First-principles data

[HSE06] MgSc2In [#225], neutral magnesium-on-scandium antisite defect (MgSc), relative to the pure elements, supercell of 32 atoms (remark: doubtful: it includes the strain energy of another functional's geometry): defect formation enthalpy ΔHf = 0.5 eV
[PET-OMat-S (machine-learned potential)] Rb2CdSn [#63], neutral interstitial rubidium (Rb_i), relative to the pure elements, supercell of 32 atoms: defect formation enthalpy ΔHf = 1.1 eV
[WC] CaLa2Te3 [#164], neutral lanthanum-on-calcium antisite defect (LaCa), relative to the pure elements, supercell of 24 atoms (remark: doubtful: it includes the strain energy of another functional's geometry): defect formation enthalpy ΔHf = 0.3 eV
[r²SCAN+SOC] ScHfPt4Si2 [#38], neutral hafnium-on-platinum antisite defect (HfPt) (site 2 of 2), relative to the pure elements, supercell of 32 atoms (remark: doubtful: it includes the strain energy of another functional's geometry): defect formation enthalpy ΔHf = 1.8 eV
[r2SCAN] GaAl2P2As [Cm], neutral P vacancy (next to 2 Al and 2 Ga), 36-atom cell, from the pure elements: defect formation enthalpy ΔHf = 4.2 eV
[PET-MAD-S 1.6 (machine-learned potential)] SiGe [R3m], neutral Si-on-Ge antisite (site 4 of 8), 48-atom cell, Si-rich: defect formation enthalpy ΔHf = 0.0 eV
[r2SCAN] ZnGa2SnN4 [Pmm2], neutral N interstitial, 32-atom cell, from the pure elements: defect formation enthalpy ΔHf = 3.7 eV
[vdW-DF2] Fe3Co4Pt [#139], neutral cobalt-on-platinum antisite defect (CoPt), relative to the pure elements, supercell of 32 atoms (remark: doubtful: it includes the strain energy of another functional's geometry): defect formation enthalpy ΔHf = -0.2 eV
[r²SCAN+SOC] La5Zn2Sn [I4/mcm], neutral Sn-on-Zn antisite, 32-atom cell, from the pure elements (remark: doubtful: it includes the strain energy of another functional's geometry): defect formation enthalpy ΔHf = -1.5 eV
[PET-OMat-S (machine-learned potential)] Sc6ZnSe5 [#12], neutral vacancy on the scandium sublattice (VSc) (site 2 of 2), relative to the pure elements, supercell of 36 atoms: defect formation enthalpy ΔHf = 1.4 eV
[HSE06] ZrTi5N6 [#123], neutral vacancy on the nitrogen sublattice (VN) (site 2 of 4), relative to the pure elements, supercell of 48 atoms (remark: doubtful: it includes the strain energy of another functional's geometry): defect formation enthalpy ΔHf = 2.9 eV
[r2SCAN] Y5InSe4 [I4/m], neutral Y vacancy (next to 1 In and 5 Se), 30-atom cell, from the pure elements: defect formation enthalpy ΔHf = 1.8 eV
[r2SCAN] ZrCu9Zn2 [C2/m], neutral Cu vacancy (site 2 of 3), 36-atom cell, from the pure elements: defect formation enthalpy ΔHf = 1.1 eV
[SCAN+rVV10] WMo3S2Se6 [Pm], neutral Se vacancy (site 1 of 6), 24-atom cell, from the pure elements (remark: doubtful: it includes the strain energy of another functional's geometry): defect formation enthalpy ΔHf = 3.0 eV
[PBEsol] IrNiCu2Al4 [#35], neutral iridium-on-nickel antisite defect (IrNi), relative to the pure elements, supercell of 32 atoms: defect formation enthalpy ΔHf = -1.2 eV
[PET-OMat-S (machine-learned potential)] Ti3W3Al2C4 [P3m1], neutral C vacancy (site 4 of 4), 48-atom cell, from the pure elements: defect formation enthalpy ΔHf = 2.1 eV